First-principles data

- trigonal AgCsB2Br8 [P-3, No. 147]: r2SCAN + spin-orbit coupling valence-band spin-splitting energy 0.00 meV, valence-band spin-splitting coefficient α 0.00 eV Å, magnitude of the conduction-band spin splitting 0.00 meV, spin-splitting coefficient α for conduction electrons 0.00 eV Å
- lithium tungstate(IV): r2SCAN + spin-orbit coupling valence-band spin-splitting energy 0.00 meV, valence-band spin-splitting coefficient α 0.00 eV Å, magnitude of the conduction-band spin splitting 0.00 meV, spin-splitting coefficient α for conduction electrons 0.00 eV Å